According to PBE0-D3(BJ) on r2SCAN+rVV10 geometries, the reaction Si-N + HF → Si-F + H-N of one molecule with one Si-N bond in amorphous Si36N22C28H54 (SiCN:H, [H] = 39 at.%) (at one 1.77 Å bond picked for a low transition state, with the attacked Si bonded to 1 H and 3 N, and the leaving N to 1 H and 2 Si at angles of 114° and 126° to the bond) (remark: the glass is a bond-switching model; the highest of 2 saddles) has a calculated E_LUMO − E_HOMO at Γ for the TS cell of 5.66 eV.
At the PBE0-D3(BJ) on r2SCAN+rVV10 geometries level, the reaction Al-O + H2O → Al-OH + H-O of one molecule with one Al-O bond in a-Al2O3 (at one 1.78 Å bond picked as typical, with the attacked Al bonded to 5 O, and the leaving O to 3 Al at angles of 129° and 136° to the bond) (remark: a learned potential made the glass; the attacked bond doesn't fully break) shows a calculated band gap Eg of the simulation cell (Γ point, product) of 6.28 eV.